{"compound": "As2 Cs1 O8 Ta1", "space_group": "C2/m", "method": "DFT-LDA", "volume [A^3/atom]": 16.8}